First-principles data

DFT-HSE06 run on BaIr2As2 in I4/mmm, tetragonal finished: electronic DOS in a window of about ±0.2 eV centered on the Fermi energy = 0.435 states/eV per atom
DFT-PBEsol run on (110)-oriented Nb2VMo surface in Fm-3m, cubic, slab thickness = 6.7 Å finished: electronic DOS in a window of about ±0.2 eV centered on the Fermi energy = 1.248 states/eV per atom
r²SCAN+SOC run on (110)-oriented MgHfCuZn surface in F-43m, cubic, slab thickness = 6.7 Å finished: electronic DOS in a window of about ±0.2 eV centered on the Fermi energy = 0.713 states/eV per atom
DFT-PBEsol run on (10-10)-oriented MnNiSe2 surface in P-3m1, trigonal, slab thickness = 6.3 Å finished: electronic DOS in a window of about ±0.2 eV centered on the Fermi energy = 0.508 states/eV per atom, spin polarization near the Fermi level = 13.39 %, maximum site-projected spin moment = 3.555 μ_B
DFT-HSE06 run on (100)-oriented VRu4Ge3 surface in I4/mmm, tetragonal, slab thickness = 10.6 Å (remark: doubtful) finished: electronic DOS in a window of about ±0.2 eV centered on the Fermi energy = 0.227 states/eV per atom
DFT-r2SCAN run on CuO2Br, (11-20) slab, film thickness ~9 Å, plane indexed on the ordered lattice, Ag replacing the outermost Cu atoms finished: electronic DOS in a window of about ±0.2 eV centered on the Fermi energy = 0.661 states/eV per atom
DFT-r2SCAN run on (10-10)-oriented ordered Ba0.5Sr0.5 surface in P-3m1, trigonal, slab thickness = 7.4 Å (remark: doubtful) finished: electronic DOS in a window of about ±0.2 eV centered on the Fermi energy = 2.036 states/eV per atom
DFT (LDA) run on (100)-oriented HfNi2Si2 surface in P4/nmm, tetragonal, slab thickness = 7.4 Å finished: electronic DOS in a window of about ±0.2 eV centered on the Fermi energy = 0.607 states/eV per atom